Simulation summary

## TaC [Fm-3m]
r2SCAN results
remark: not checked against measurements
bulk ballistic conductance per area at 300 K (along [1-21]): 1.11 ×10¹⁵ S/m²

## osmium monosilicide [Pm-3m, no. 221]
RPBE on rescaled r²SCAN geometries results
remark: not checked against measurements
bulk ballistic conductance per area at 300 K (along [1-10]): 0.481 ×10¹⁵ S/m²